Simulation summary

- Hf3VPd12 (P4/mmm): r2SCAN net magnetic moment 0.12 μB per atom
- La$_3$MnAl$_3$Sn$_2$ (#189): r2SCAN electrons per atom (filled shells, La 5d) 2.3, band centre from the Fermi level (filled shells, La 5d) -2.09 eV, electrons per atom (filled shells, La 4f) 0.2, band centre from the Fermi level (filled shells, La 4f) -1.49 eV, electrons per atom (filled shells, Mn 3d) 5.5, band centre from the Fermi level (filled shells, Mn 3d) -3.12 eV
- Na$_2$Cr$_2$SnSe$_6$ (#12), 119Sn Mössbauer parameters: r2SCAN isomer shift against CaSnO3 or SnO2 (Sn) 1.50 mm/s, quadrupole splitting (Sn) 0.39 mm/s, field gradient Vzz (Sn) -4.74 ×10²¹ V/m², field gradient's asymmetry (Sn) 0.13
- Ca2Rh5SnSi2 (P4/mbm): r2SCAN mean Bader charge (Ca) 1.36 e, mean Bader charge (Rh) -0.90 e, mean Bader charge (Sn) 0.36 e, mean Bader charge (Si) 0.72 e
- La$_3$Mg$_5$ (#65): r2SCAN absorption of a small sphere in water (400 to 700 nm) 20 μm²/μm³, absorption of a small sphere in water (700 to 1350 nm) 5.5 μm²/μm³
- La2FeN2 (I4/mmm): r2SCAN electrons per atom (filled shells, La 5d) 1.7, band centre from the Fermi level (filled shells, La 5d) -2.64 eV, electrons per atom (filled shells, La 4f) 0.2, band centre from the Fermi level (filled shells, La 4f) -2.26 eV, electrons per atom (filled shells, Fe 3d) 6.4, band centre from the Fermi level (filled shells, Fe 3d) -2.71 eV
- Ca$_5$In$_4$Ga (#123): r2SCAN plasma frequency 5.93 eV, rms Fermi velocity 9.34 ×10⁵ m/s, resistivity times mean free path 13.4 ×10⁻¹⁶ Ω m², lowest plasma frequency 5.76 eV, highest plasma frequency 6.01 eV, resistivity times mean free path along best axis 12.9 ×10⁻¹⁶ Ω m²
- Ba$_2$Ca$_6$Rh (#225): r2SCAN colour CIELAB (L*) 79, colour CIELAB (a*) -5, colour CIELAB (b*) 4, colour CIELAB (C*) 6